DD-PBE0 on HSE06 geometries run on germanium (Ge), lattice vacancy complexed with substitutional sulfur, at the measured lattice, charge -1, spin 1/2, about Cs symmetry, nucleus: S with 3 Ge at 2.41 Å, part of the defect, 3.84 Å from the atom with the most spin (remark: probably depends on the cell's size; sensitive to the k-mesh) finished: ³³S quadrupolar coupling constant CQ = 23.8 MHz, ∫(ρ↑ − ρ↓) dV over the atom's Voronoi cell = 0.005 electrons